Calculated properties

compound	system	method	remark	0/-1 trap level above the GaAs valence band edge [eV]
missing As atom near the Al₂O₃/GaAs(001) interface, As-terminated on the GaAs side	depth 0.7 Å into GaAs from interface 1 (top As-terminated GaAs(001)/Al₂O₃ interface), bonded to 2 Al and 2 Ga	r2SCAN	one site in one model; includes a wider rearrangement of the stack; the defect moves or rebonds away from this site; the same calculation in HSE06 missed its lab check	0.16